Calculated properties

DD-PBE0 on HSE06 geometries gives a Zn_Si-Pt_Si pair in Si-I (charge -1, spin 1/2, about Cs symmetry, nucleus: Pt with 3 Si at 2.32 to 2.34 Å and 1 Zn at 2.54 Å, part of the defect and with the most spin) (remark: transition-metal guests' couplings missed their lab check; sensitive to the k-mesh; much of the isotropic part may be the PAW potential's error; rough, as it's sensitive to the k-mesh; the orbital term is left out, and may be large) an isotropic hyperfine interaction a_iso with platinum-195 of -234 MHz.